Calculated properties

formula; space group; case; functional; remark; ΔE_f [eV]
GaMn4CuSe8; I-4m2, no. 119; V_Mn[0] center, 28-atom cell, μ_i = μ_i(pure element); HSE06; doubtful: it includes the strain energy of another functional's geometry; 2.94
InB3N4; P3m1, no. 156; V_B[0] center (site 2 of 3), 32-atom cell, μ_i = μ_i(pure element); optB88-vdW; doubtful: it includes the strain energy of another functional's geometry; 6.04
In3Al4AsSb6; R3m; neutral Sb interstitial, 42-atom cell, from the pure elements; r2SCAN; -; 3.26
Co2Ti5; C2/c, no. 15; Co_i[0] center, 28-site supercell, μ_Co at the Co-rich limit; LDA; doubtful: it includes the strain energy of another functional's geometry; -0.68
PtFeRuV; Pmmm, no. 47; neutral vanadium antisite on the iron site, 32-atom cell, μ_i = μ_i(pure element); r2SCAN; doubtful; -0.62
In4Rh; P2/m, no. 10; In_i[0] center, 30-site supercell, μ_In at the In-rich limit; SOGGA; doubtful: it includes the strain energy of another functional's geometry; 0.13
MoN; P63/mmc; neutral N vacancy, 32-atom cell, N-rich; MS2; doubtful: it includes the strain energy of another functional's geometry; 1.43
VBa3O5; I4/mcm, no. 140; Vac_Ba[0] center (10-fold site), 36-atom cell, μ_i = μ_i(pure element); WC; doubtful: it includes the strain energy of another functional's geometry; 2.44
InCu3Au4; C2/m, no. 12; V_Cu[0] center (next to 8 Au and 4 Cu), 32-atom cell, μ_i = μ_i(pure element); HSE06; doubtful: it includes the strain energy of another functional's geometry; 0.63
FeRu2Nb; P4/mmm, no. 123; V_Nb[0] center, 32-atom cell, μ_i = μ_i(pure element); LDA; -; 3.07
Hf5TiN6; P-6m2; neutral Ti-on-Hf antisite (site 1 of 3), 48-atom cell, from the pure elements; r2SCAN; doubtful; 0.24
RuAgKF6; P312, no. 149; Ag_i[0] center, 27-atom cell, μ_i = μ_i(pure element); PBEsol; -; 1.36
Zr2O; P312, no. 149; V_O[0] center (site 1 of 5), 36-site supercell, μ_Zr at the Zr-rich limit; HSE06; doubtful: it includes the strain energy of another functional's geometry; -0.40
GaPd12Mg3; P4/mmm, no. 123; V_Pd[0] center (site 4 of 5), 32-atom cell, μ_i = μ_i(pure element); r2SCAN+rVV10; -; 1.34
ZnTl2I4; P2_1, no. 4; V_Tl[0] center (site 1 of 2), 28-atom cell, μ_i = μ_i(pure element); PBEsol; -; 1.95
CrW8; I4/mmm, no. 139; V_W[0] center (14-fold site), 27-site supercell, μ_W at the W-rich limit; r2SCAN+rVV10; doubtful; 3.91
Ga6Ni4Y; P-6m2, no. 187; Ni_Ga[0] center (12-fold site), 33-atom cell, μ_i = μ_i(pure element); MS-PBEl; doubtful: it includes the strain energy of another functional's geometry; 0.63
AlGa6InP8; P1, no. 1; V_P[0] center (site 4 of 8), 32-atom cell, μ_i = μ_i(pure element); r2SCAN; -; 2.61
Cu2LaSrAs2; P-3m1, no. 164; Sr_La[0] center, 24-atom cell, μ_i = μ_i(pure element); vdW-DF2; doubtful: it includes the strain energy of another functional's geometry; 0.10
Co5Hf; F-43m, no. 216; V_Co[0] center (16-fold site), 24-site supercell, μ_Co at the Co-rich limit; MACE-MPA-0 (machine-learned potential); -; 1.58
W3B2; P4/mbm; neutral B vacancy, 30-atom cell, W-rich; MS0; doubtful: it includes the strain energy of another functional's geometry; 0.44
Zn2Cd5S4Se3; R3m, no. 160; V_Se[0] center (site 1 of 3), 42-atom cell, μ_i = μ_i(pure element); HSE06; doubtful: it includes the strain energy of another functional's geometry; 2.60
SrPbCdO2Cl2; Cm; neutral Pb-on-Cd antisite, 28-atom cell, from the pure elements; BEEF-vdW; doubtful: it includes the strain energy of another functional's geometry; 0.79
Mo2W3TaN6; Cm, no. 8; V_Mo[0] center (site 1 of 2), 36-atom cell, μ_i = μ_i(pure element); HSE06; doubtful: it includes the strain energy of another functional's geometry; -2.50
HgZnS2; Pm; neutral S-on-Hg antisite (site 1 of 3), 24-atom cell, from the pure elements; WC; -; 1.46
La2CaSe4; P2/m, no. 10; V_Ca[0] center, 28-atom cell, μ_i = μ_i(pure element); MACE-MPA-0+D3(BJ) (machine-learned potential); -; 4.84
Ni5YB2; Immm, no. 71; V_B[0] center, 32-atom cell, μ_i = μ_i(pure element); HSE06; doubtful: it includes the strain energy of another functional's geometry; 1.78
MgO (magnesium oxide); Ibam, no. 72; H_i[0] center, 48-site supercell, μ_Mg at the Mg-rich limit; LDA; doubtful: it includes the strain energy of another functional's geometry; 1.75
Ga5RhZr3; P31m, no. 157; V_Zr[0] center, 27-atom cell, μ_i = μ_i(pure element); r2SCAN; -; 2.51
Al3Ru6TaTi2; P-3m1, no. 164; Ti_Al[0] center (site 1 of 2), 36-atom cell, μ_i = μ_i(pure element); r2SCAN-L; doubtful: it includes the strain energy of another functional's geometry; -0.08
Al3Zn4AuLa2; P-4m2, no. 115; V_Al[0] center (5-fold site), 30-atom cell, μ_i = μ_i(pure element); r2SCAN+SOC; doubtful: it includes the strain energy of another functional's geometry; 1.57
ZnAu2Sc2Mg3; P-4m2, no. 115; Au_Sc[0] center, 32-atom cell, μ_i = μ_i(pure element); PBEsol; -; 0.84